Computed values

Sc3TaCo4 (Pmmm, No. 47) by r²SCAN with spin–orbit coupling => tantalum orbital moment m_orb for S ∥ c 0.003 Bohr magnetons, local orbital moment on Ta for spin quantisation along the a axis 0.016 Bohr magnetons
BaIrZn2Sn (P4/mmm, No. 123) by r²SCAN => principal component of the electric field gradient at the iridium site 7.35 ×10²¹ V/m², EFG asymmetry parameter η at the Ir site 0.00
Be2SeS (I-42d), interstitial Se by r²SCAN with HSE06 band edges => number of unpaired spins in charge state -2 0.00
ScHfFeRh (P4mm, No. 99) by r²SCAN with spin–orbit coupling => local orbital moment on Fe for spin quantisation along the a axis 0.011 Bohr magnetons, local orbital moment on Rh for spin quantisation along the a axis 0.010 Bohr magnetons, orbital magnetic moment of iron with spins along the b axis 0.007 Bohr magnetons, orbital magnetic moment of rhodium with spins along the b axis 0.012 Bohr magnetons